amorphous indium gallium zinc oxide with an atomic ratio of In:Ga:Zn = 1:1:2, O atom (bonded to 1 In and 2 Zn; 3.25 Å from the defect) at an O vacancy (charge 0; the missing O was bonded to 1 In, 1 Ga and 2 Zn; nearest metals Zn at 1.8 Å, In at 1.9 Å, Zn at 1.9 Å, Ga at 2.5 Å and Zn at 3.4 Å); LAK on r²SCAN geometries (remark: such values missed their lab check; a learned potential made the glass); oxygen-17 quadrupolar coupling C_Q: 4.04 MHz
amorphous indium gallium zinc oxide with an atomic ratio of In:Ga:Zn = 1:2:1, O atom (of a hydroxyl; neighbours Ga at 1.90 Å (which has 4 O), In at 2.27 Å (6 O), In at 2.60 Å (6 O); H at 0.973 Å; 0.97 Å from the defect) at interstitial H (charge -1; as a hydroxyl; nearest metals Ga at 2.5 Å, In at 2.7 Å, In at 3.0 Å, Ga at 3.1 Å and Zn at 3.1 Å); r2SCAN meta-GGA (remark: such values missed their lab check; a learned potential made the glass; it may ionize in a larger cell; metals trap two of the electrons, and in HSE06 such forms are almost never as stable as charge +1); oxygen-17 quadrupolar coupling C_Q: -6.36 MHz; electric field gradient asymmetry parameter: 0.73
4H-SiC (P63mc) at a substitutional Pb doping level of 7.6×10²⁰/cm³ (1.56% of Si lattice sites), periodic array of neutral dopants, site beside 4 C (hexagonal), at the undoped r2SCAN lattice, site symmetry 3m, no spin-orbit coupling; TASK on r²SCAN geometries (remark: not checked against measurements; another form is close in energy, and other methods may prefer it); dopant-induced VB edge shift (host-core reference): 0.031 eV; unfolded spectral weight of the valence band maximum: 90 %; VBM weight on Pb: 2.6 %; doping-induced conduction band edge shift (aligned at the host cores): 0.019 eV; fraction of spectral weight preserved at the conduction band edge: 94 %; Pb character of the CBM: 1.2 %
amorphous indium gallium zinc oxide with an atomic ratio of In:Ga:Zn = 2:1:2, defect-free, quenched sample 6; HSE06 ΔSCF on r²SCAN geometries (remark: such values missed their lab check; a learned potential made the glass); offset of the average oxygen 1s minus indium 3d binding-energy difference from the crystalline In₂O₃ value: 0.02 eV; shift in mean XPS binding energy difference (O 1s − Ga 2p), referenced to crystalline β-phase Ga₂O₃: -0.36 eV; offset of the average oxygen 1s minus zinc 2p binding-energy difference from the crystalline ZnO value: -0.28 eV
wurtzite AlN, Zn-Hf pair (Zn_Al–Hf_Al), in its lowest form at each charge; DD-r²SCAN (remark: not checked against measurements); relaxation volume in charge state +1 with the Fermi level at the valence band maximum: 11.9 Å3; relaxation volume (charge state +1, electron reservoir at the CBM): 18.9 Å3; dE_f/dε_∥ ((001) biaxial strain, tension positive, charge state +1, E_F = E_VBM): -248 meV/%; strain derivative of the defect formation energy for uniaxial stress along [100] (tensile strain positive), charge state +1, E_F at the VBM, minimum over defect orientations: -89 meV/%; maximum strain derivative of the defect formation energy over orientations, uniaxial tension along [100], charge state +1, Fermi level at the VBM: -88 meV/%
Co on Si's site near the interface of pseudomorphic Si0.75Ge0.25 on Si(001), 2.1 Å into the Si0.75Ge0.25 from interface 1, at a site bonded to 4 Si; HISS (remark: one site in one model; one charge is only metastable; not converged with the cell's size); ε(+1/0) − E_VBM, Si₀.₇₅Ge₀.₂₅: -0.31 eV
MgO (Fm-3m, cubic), Sc-Ga pair (Sc_Mg–Ga_Mg), charge +1, spin 1/2, about C2v symmetry, nucleus: O with 4 Mg at 2.02 to 2.14 Å and 1 Sc at 2.10 Å, 2.36 Å from the atom with the most spin, mean of 2 alike; HSE06 hybrid DFT (remark: this charge is never the stable one); ¹⁷O A_iso: -125 MHz; axial component of the ¹⁷O hyperfine tensor, (A∥ − A_iso)/2: -13.2 MHz; ¹⁷O quadrupolar coupling constant C_Q: 0.35 MHz; asymmetry parameter η: 0.62; N↑ − N↓ in the atom's Voronoi cell: 0.095 electrons; net s-electron spin within the atom's projector augmented-wave sphere: 0.014 electrons
diamond-cubic Ge (Fd-3m, cubic), S-In pair (S_Ge–In_Ge), at the measured lattice, charge 0, spin 1/2, about C3v symmetry, nucleus: Ge with 4 Ge at 2.45 to 2.46 Å, 3.92 Å from the atom with the most spin, mean of 6 alike; DD-PBE0 on HSE06 geometries (remark: the cell is far too small for this state; sensitive to the k-mesh; rough, as it's sensitive to the k-mesh; the isotropic part lacks core polarization); ⁷³Ge isotropic HF parameter a: -19.3 MHz; ⁷³Ge axial hyperfine parameter b (defined by A∥ = a + 2b): -0.45 MHz
beta-Ga2O3 (C2/m), In on Ga's site next to a vacancy of Ga, charge -1, spin 1, on the Ga site with 4 O at a mean 1.84 Å and the Ga site with 6 O at a mean 2.00 Å, about Cs symmetry, nucleus: In with 6 O at 2.08 to 2.23 Å, part of the defect, 3.51 Å from the atom with the most spin; HSE06 hybrid DFT (remark: the isotropic part lacks core polarization); smallest-magnitude principal value of the ¹¹⁵In hyperfine tensor: 0.12 MHz; intermediate-magnitude principal value of the ¹¹⁵In hyperfine tensor: -0.33 MHz; largest-magnitude principal component of the indium-115 hyperfine interaction: -0.42 MHz
amorphous HfO₂ with a surface OH density of 6.7 nm⁻², band of the O-H stretch of hydrogen-bonded OH bonded to two Hf (the lower in wavenumber of 2 such; one mode per cell) at the reacting site after the step O-H* + MoO2Cl2 → O-MoO2Cl* + HCl, 1.2 nm² cell; DFT (PBEsol) (remark: not checked against measurements; one small patch, and a learned potential made the glass; the product may have lower forms); surface-normal component of the infrared intensity per cell: 130 km/mol
Ru(10-11) with one Ru atom 2.3 Å below the surface replaced by Mg; BEEF-vdW on rescaled rev-vdW-DF2 geometries (remark: the same calculation in rev-vdW-DF2 missed its lab check on pure metals); formation energy of substitutional Mg on the Ru site (referenced to the elemental solids): 0.63 eV; energy of segregation from the corresponding site 4.4 Å deep to this site (negative if favorable): 0.09 eV
V_O near the SiO₂/GaN interface on the polar faces of GaN, 3.0 Å into the amorphous SiO2 from interface 1, the Ga face, (0001), of GaN against SiO2, total charge 0, reaction: among the atoms of Si-Si + HF, a step that breaks Ga-F, Si-Si and O-H and forms Ga-H, Si-F and Si-F; RPBE (remark: one path at one site in one model; a more direct path may be much lower; more than one step, with one saddle converged; not checked against measurements); apparent activation energy relative to the separated neutral site and gas-phase HF: 0.99 eV
F-43m InP containing 3.1×10²⁰ cm⁻³ of C_In defects (1.56% of In sites), periodic array of neutral dopants, at the undoped r2SCAN+rVV10 lattice, site symmetry 3m, no spin-orbit coupling; TASK on r²SCAN geometries (remark: not checked against measurements; another form is close in energy, and other methods may prefer it); ΔE_VBM (doped − undoped, lowest sublevel, maj. spin): -0.018 eV; spectral weight of the lowest majority-spin VBM-derived level: 81 %; doping-induced energy shift of the second-lowest VBM sublevel, majority spin: 0.407 eV; majority-spin spectral weight of the second-lowest level of the split valence band edge: 11 %
the reaction AlH(iPr-amd)* → AlH* + iPr-amd* on Al/Cu-terminated η2-CuAl(001) (axes b < c < a), iPr-amd: N,N'-diisopropylacetamidinate; optB88-vdW//rev-vdW-DF2 (remark: this method puts whole depositions too far uphill); Δ_rE for separately adsorbed species: 0.11 eV
Pd₂Al₃ (P-3m1, trigonal), O in an interstitial position (Oᵢ), having pushed one Pd off its site; r2SCAN meta-GGA; distance of the O defect from the nearest ideal Pd lattice position: 1.37 Å
Ni₂Si (Pnma, orthorhombic), Zn diffusing by the vacancy mechanism, on Ni's site, paired with a vacancy of Ni, axes b < a < c, rich limits set by the pure elements or spontaneous vacancies, ignoring other compounds; r2SCAN meta-GGA (remark: this method missed its lab check; diffusion in real samples may be far faster); activation energy of diffusion with equilibrium vacancies, Ni-rich: 2.21 eV; activation energy of diffusion with equilibrium vacancies, Si-rich: 1.42 eV
Al(CH₃)₂Cl* → Al(CH₃)₂* + Cl* on the Al-terminated D0₂₃ ZrAl₃(110) surface; harmonic transition-state theory on optB88-vdW//rev-vdW-DF2 (remark: the same calculation in rev-vdW-DF2 missed its lab check on barriers); log10 of the rate constant of the forward reaction in s⁻¹ at 200 °C: 11.5; log10 of the rate constant of the forward reaction in s⁻¹ at 300 °C: 11.7; log10 of the rate constant of the forward reaction in s⁻¹ at 400 °C: 11.9; log10 of the reverse rate constant in s⁻¹ at 300 °C, per site at unit coverages: 11.7; log10 of the reactive uptake coefficient per gas-surface collision at T = 300 °C: 0.0
intermediate in the aqueous cleavage of the Si-C bond of Si(OH)3-CH3 (a cluster model of a low-k organosilicate) by F⁻, 1 further explicit water, etchant at 1 mol/L, associative path; at this point: adduct; B3LYP-D4/C-PCM; interatomic distance r(Si-C) for the bond to the departing group: 1.880 Å; internuclear separation R(Si–F) of the new bond: 1.809 Å; angle between the newly formed bond and the leaving-group bond: 89 degrees
Ir(CH2CHCH2)3 adsorbed on Ir(111) precovered with 5.6 CO per nm², 1.61 nm² cell; rev-vdW-DF2; total net Bader charge summed over the adsorbate atoms: 0.54 e; adsorption-induced work function change: -1.56 eV; highest harmonic wavenumber of the adsorbate: 3127 cm^-1
hafnon (HfSiO₄), Cu atom occupying a Hf lattice site (Cu_Hf), charge -2, spin 1/2, about C2v symmetry, nucleus: Cu with 4 O at 2.06 to 2.11 Å, part of the defect and with the most spin; HSE06 hybrid DFT (remark: transition-metal guests' couplings missed their lab check; much of the isotropic part may be the PAW potential's error; the orbital term is left out, and may be large); principal value of A(⁶³Cu) closest to zero: -87.8 MHz; principal value of A(⁶³Cu) with the second-largest magnitude: 193 MHz; ⁶³Cu hyperfine A-tensor eigenvalue with the largest absolute value: -871 MHz; core-electron part A_1c of the ⁶³Cu contact hyperfine coupling: -267 MHz
bare Ta(110), surface Ta atom (bonded to 10 Ta, and to 2 C of the adsorbate; level with the adsorbate-free surface's top heavy atom; one of 2 alike) beside intact adsorbed hexafluoroacetylacetone (enol), coverage 0.81 per nm²; r²SCAN+rVV10; d_min(Ta–Ta): 2.76 Å; longest Ta–Ta bond length: 3.51 Å; shortest surface–adsorbate Ta–C distance: 2.20 Å; longest Ta–C(ads) bond length: 2.41 Å
otherwise bare GaP(110) surface, reaction AsH3(g) + Cl* → AsH2* + HCl(g) (exchange with a surface group; the molecule's H atom bonds to the surface group's Cl atom, and the rest of the molecule stays on the surface) at a surface Ga atom, a neighbouring P bears H, 1.25 nm² cell; HSE06-D3(BJ)//r²SCAN+rVV10 (remark: its k-points omit Γ, so the gap may be too wide); calculated electronic gap of the thin slab model with its surface states prior to the reaction step: 2.39 eV; vacuum-aligned highest occupied eigenvalue of the initial slab: -6.27 eV; lowest unoccupied eigenvalue of the slab prior to the step (E_vac = 0): -3.87 eV; calculated band gap of the thin slab at the transition state (surface states included): 2.36 eV; calculated final-state band gap E_g of the thin slab (with surface states, without any gas-phase product): 2.22 eV; slab HOMO energy vs. vacuum after reaction (any gas-phase product removed): -5.98 eV
zinc-blende InP (F-43m), Pd on In's site, net spin 2 μB at charge -1 and 1 μB at charge -2; r2SCAN meta-GGA (remark: the spin is unsure; one charge would lose its carrier to a band; such values missed their lab check); PL band width W(0 K) for hole capture by the -2 state: 0.12 eV
gas-phase protolysis TaH2Cp2I + HI → TaHCp2I2 + H2; transition-state theory with Eckart tunneling on ωB97M-V//ωB97X-D3(BJ) (remark: this method missed its lab check on rates); common logarithm of the limiting high-pressure reaction probability per collision at 100 °C: -7.8; common logarithm of the limiting high-pressure reaction probability per collision at 200 °C: -6.9; common logarithm of the limiting high-pressure reaction probability per collision at 300 °C: -6.2; common logarithm of the limiting high-pressure reaction probability per collision at 400 °C: -5.8